First-principles data

When Mg63Zn8SnN48 (P1) is calculated with r2SCAN meta-GGA, the V/N is 12 Å³/atom. We ran r2SCAN meta-GGA on PbZr2O6 (P21/c) and found that its compression modulus is 170 GPa. We ran r²SCAN+rVV10 on AgY₂RbSe₄ (Cmcm) and found that its modulus of rigidity (G) is 25 GPa and its E is 63 GPa. We ran r²SCAN+rVV10 on GaCl₂F (Immm) and found that its EST(h⁺) is 0.91 eV, its depth of the in-gap state of the self-trapped hole is 2.36 eV and its hole polaron migration barrier is 0.06 eV. We ran DD-RSH-CAM with spin-orbit coupling on AlNaGeTe₄ (I-4) and found that its calculated band gap is 1.7 eV. When Zr₂LiN₃ (Immm) is calculated with r2SCAN meta-GGA, the compression modulus is 189 GPa. We ran B3LYP on Li₃GeBO₅ (P2₁/c) and found that its calculated lowest direct bandgap is 6.96 eV, its calculated SOC-corrected band gap is 6.85 eV and its ρ is 3.34 g/cm^3. We ran r2SCAN meta-GGA on a (331) slab of ZnPd₂Ti (Fm-3m) and found that its workfunction is 4.5 eV. When the (001) surface of TaRh6In5 (P2/m) is calculated with RPBE, the hydrogen adsorption energy calculated with the RPBE functional is -0.13 eV, the sulfur adsorption energy calculated with the RPBE functional is -0.70 eV and the DFT-RPBE ΔΔE_ads(H − S) is 0.57 eV. When Ti₃Zr₃Sr₄O₁₆ (C2) is calculated with r2SCAN meta-GGA, the modulus of rigidity (G) is 63 GPa and the E is 167 GPa. When Zn₃TeS₂ (Cc) is calculated with DD-r²SCANH with spin-orbit coupling, the excess of the smallest direct bandgap over the fundamental bandgap at the DD-r2SCANH level is 0.00 eV. When TaCsSe₃ (Cmc2₁) is calculated with a fit to the RPA's screening (on r²SCAN's bands), the inverse screening length is 1.16 Å⁻¹. When In₆Sr₂BaO₁₂ (P-6) is calculated with r2SCAN meta-GGA, the V/N is 14 Å³/atom. We ran r2SCAN meta-GGA on CoTaGe (Pnma) and found that its ρ is 12.56 g/cm^3, its energy above the convex hull of competing phases is 111 meV per atom, its cohesive energy (E_coh) is 5.88 eV/atom and its N(EF) is 0.22 per eV per atom. We ran r²SCAN+rVV10 on Mg₄CaSe₄S (I4/m) and found that its modulus of rigidity (G) is 45 GPa and its E is 110 GPa. When Bi₂Hg₂Pt₃ (R-3m) is calculated with r²SCAN+rVV10, the V/N is 22 Å³/atom. When AuPdTi₆ (Pm-3) is calculated with r2SCAN meta-GGA, the ρ is 7.52 g/cm^3, the energy above the convex hull of competing phases is 2 meV per atom, the cohesive energy (E_coh) is 4.82 eV/atom and the N(EF) is 0.80 per eV per atom. When Ga₁₀Co₁₄Fe₆Rb (P-4m2) is calculated with r2SCAN meta-GGA, the V/N is 14 Å³/atom. When CrGa₃O₆ (I-4m2) is calculated with a learned potential, on slabs that it relaxed and DFT didn't, the average surface energy of the equilibrium crystal shape from slabs relaxed with a machine-learned potential rather than DFT is 1.19 J/m², the fractional contribution of the dominant facet family to the Wulff surface area, using MLFF-relaxed rather than DFT-relaxed slabs is 53 %, the equilibrium crystal shape (ECS) flatness (slabs relaxed by ML potential, not DFT) is 2.06, the elongation of the Wulff polyhedron based on surface slabs relaxed by a machine-learned force field instead of DFT is 1 and the sphericity of the equilibrium crystal shape from slabs relaxed with a machine-learning potential rather than DFT is 0.79. When NbTaCd₂O₇ (Imma) is calculated with r2SCAN meta-GGA, the compression modulus is 170 GPa. When Y₁₁Lu₁₁Pb₂O₃₆ (Pm) is calculated with r2SCAN meta-GGA, the modulus of rigidity (G) is 62 GPa and the E is 162 GPa. When HfTe (P-6m2) is calculated with r2SCAN meta-GGA, the formation energy is -0.8 eV/atom. We ran r2SCAN meta-GGA on SrK₂Br₄ (Pbam) and found that its magnetic moment per atom is 0.0 Bohr magnetons per atom. When V₄RbO₁₀ (P2₁/m) is calculated with r2SCAN meta-GGA (remark: the magnetic order is undecided), the magnetic moment per atom is 0.1 Bohr magnetons per atom. When a (001) slab of Cu₂Ni₄Te₃O₁₂ (P-1) is calculated with r²SCAN+U, the adsorption energy of H₂O at a cation site is -0.93 eV and the adsorption energy of NH₃ at a cation site is -1.52 eV. We ran r2SCAN meta-GGA on a (001) slab of Ga₅CoSc (P4/mmm) (no spin) and found that its γ_surf is 1.2 J/m². We ran r2SCAN meta-GGA on LaCu4Ga (Cmmm) and found that its magnetic moment per atom is 0.0 Bohr magnetons per atom. When the (11-20) surface of Ni3Ga4 (R-3m) (no spin) is calculated with r2SCAN meta-GGA, the γ_surf is 1.3 J/m². We ran r²SCAN+rVV10 on Na₂Si₂Se₅ (Cmcm) and found that its V/N is 26 Å³/atom. When DyCsSeS (R3m) is calculated with HSE06 hybrid DFT (remark: 4f levels left out), the calculated lowest direct bandgap is 3.43 eV and the calculated SOC-corrected band gap is 2.54 eV. When Cd₅S₅HCl (Pmn2₁) is calculated with HSE06+D3, the calculated lowest direct bandgap is 2.42 eV, the calculated SOC-corrected band gap is 2.40 eV, the ρ is 4.65 g/cm^3 and the energy above the convex hull of competing phases is 20 meV per atom. We ran the study of doping limits (r²SCAN, against HSE06's band edges) on BiGa₂₄In₈P₃₁ (R3m) and found that its E_pin(p-type) − E_VBM is -0.36 eV and its EC − EF at the n-type doping limit is 0.11 eV.